When AgMnS2 (space group P63/mmc, #194) is calculated with rMS-RPBEl, the density of states within about 0.2 eV of the Fermi energy is 0.195 states/eV per atom, the near-E_F spin polarization is -73.14 % and the largest local magnetic moment (spin contribution) is 2.072 Bohr magnetons.
We ran r2SCAN on Ba2InO6W (space group Fm-3m, #225) and found that its unit-cell parameter a is 8.276 Å, its ρ_calc is 7.844 g/cm³ and its ⟨d_NN⟩ is 2.186 Å.
When O11Sc2Si4 (space group P-1, #2) (-1.6% uniaxial strain along [100]) is calculated with rev-vdW-DF2, the energy difference ΔE with respect to the unstrained lattice is 1.572 meV per atom and the stress along the uniaxial loading direction (positive for tension) is -1.982 GPa.
We ran PBEsol on BaAlCuTe2Se (space group Cmc21) and found that its V/N is 25.9 Å^3/atom.
When CdPbSe3Sn2Te (space group Pmm2, #25) is calculated with HSE06 (remark: doubtful), the density of states within about 0.4 eV of the Fermi energy is 0.043 states/eV per atom.
When CrN5Ti2Zr2 (space group Cm, #8) (spins up-up-down) is calculated with r2SCAN-L, the largest local magnetic moment (spin contribution) is 2.361 Bohr magnetons.
We ran MACE-MPA-0 (machine-learned potential) on AlCu3Ni3Rh (space group R3m, #160) and found that its heat of formation is -0.09 eV per atom.
We ran HSE06 on Ga2La3Rh2Zn (space group Amm2, #38) and found that its theoretical band gap is 0.00 eV.